First-principles data

1. LuS2 (space group P4/nmm, No. 129), (110)-oriented surface: r²SCAN+rVV10 work function φ 4.18 eV
2. Y6ZrN7 (space group R-3): phonons alone in r²SCAN, at 300 K r2SCAN electron mean free path at 300 K 14.7 nm
3. AlRu4Fe4Si7 (space group P-43m, No. 215): r²SCAN compression modulus 263 GPa
4. Mg3Ca2Li (space group P6_3/mmc, No. 194): r²SCAN volume 28.0 Å³ per atom
5. Mg2BC (space group P6_3/mmc, No. 194): r²SCAN density 2.57 g/cc, decomposition energy (negative if stable) 209 meV atom⁻¹, cohesive energy of the solid 4.23 eV atom⁻¹, N(EF) 0.25 per eV per atom
6. Cu3RbSe2 (space group C2, No. 5): r²SCAN+rVV10 computed Eg 0.42 eV
7. CuCoO2 (space group P63/mmc): r²SCAN+U shear modulus G 74 GPa, tensile modulus 198 GPa
8. A15 Ta3Sb, (100)-oriented surface: PBEsol surface energy per unit area 2.45 J m-2
9. Zn2Be11S12 (space group C2): HSE06 computed minimum direct energy gap 2.57 eV
10. Sc5Si2S3 (space group C2/m, No. 12): PBEsol e-ph-limited resistivity at 300 K, minimised over current direction 18.64 uOhm cm, resistivity anisotropy ρ_max/ρ_min 1.21, Ziman resistivity ρe-ph at T = 77 K 1.74 uOhm cm, phonon-limited TCR at 300 K 0.409 % per K, electron momentum relaxation time at 300 K (Drude model) 21.5 fs, PBEsol plasma energy 3.37 eV
11. LuPr2CsI2O12 (space group R-3, No. 148): r²SCAN0 volume 17.8 Å³ per atom
12. vanadium(II) oxide (space group P6_3/mmc, No. 194), temperature: 300: r²SCAN+U (remark: without scattering by spins) r2SCAN+U Boltzmann-transport lattice thermal conductivity κl along the highest-κ direction at 300 K 60.87 W/(m K), average κL at 300 K without isotope scattering (r2SCAN+U, phonon BTE) 57.53 W/(m K), a-axis lattice thermal conductivity κ_lat at 300 K (r2SCAN+U, phonon BTE) 55.81 W/(m K), r2SCAN+U phonon thermal conductivity in the b direction at 300 K from the Boltzmann transport equation 55.81 W/(m K), r²SCAN+U Boltzmann transport lattice thermal conductivity κ_lat along [001] at 300 K 60.87 W/(m K)